First-principles data

compound; symmetry; method; remark; result
Cu2FeO2(BO3); P21/c; r²SCAN+U; -; atomic volume 9.9 Å3/atom
CaCoOS; P63mc; HSE06 hybrid DFT; -; calculated lowest direct bandgap 3.35 eV
Sr3GeAs4; Pnma; r²SCAN+rVV10; -; "density-of-states mass of conduction electrons 2.0 m_e; N_c at room temperature 7.2e+19 cm^-3; spacing of the two lowest CBs 0.00 eV; hole eff. mass 0.34 m_e; hole density-of-states effective mass 0.81 m_e; valence band effective density of states N_v at room temperature 1.8e+19 cm^-3"
RbH3Cl4; R-3c; r²SCAN shifted to the HSE06 gap; -; "photon energy at which the direct absorption coefficient reaches 1 μm⁻¹ 7.10 eV; calculated absorption onset relative to the band gap 0.09 eV; photon energy at which the direct absorption coefficient reaches 10 μm⁻¹ 7.73 eV; α_direct at λ = 589 nm 0.00 per μm; photovoltaic efficiency limit of a 0.5 μm film from direct optical transitions 0.0 %"
BaMg2Ga; Cmcm; r2SCAN meta-GGA; metallic, and in good metals electrons carry most of the heat; "B/G 1.39; longitudinal wave velocity 3.99 km/s; v_t 2.42 km/s; v_m 2.68 km/s; θ_Debye 258 K; theoretical minimum κ_L 0.52 W/(m K)"
MgMnS2; R3m; r²SCAN shifted to the HSE06 gap; -; "ordinary-ray index of refraction at a wavelength of 589 nm 2.18; index of refraction along c at a wavelength of 589 nm 2.12"
CuPdO3; P-1; r²SCAN+U; -; largest local spin moment inside an integration sphere 0.65 μB
SnSb11; P3m1; r²SCAN+rVV10; -; "CIE L* 90; CIE a* -2; CIELAB b* 0.00; colour coordinate C* (CIELAB) 2"
BiCuOS; C2221; r2SCAN meta-GGA; -; VB1–VB2 splitting 0.00 eV
Sc4Pt3Ge; R-3m; r2SCAN meta-GGA; -; "width of the hyperbolic region 0.00 eV; average interband ε₂ between 800 and 2500 nm 29"
TlCr2V3S8; Cm; r2SCAN meta-GGA; -; electron effective mass 15.00 m_e
Fr4CdAs2; R-3m; r2SCAN meta-GGA; -; r2SCAN gap without SOC 0.51 eV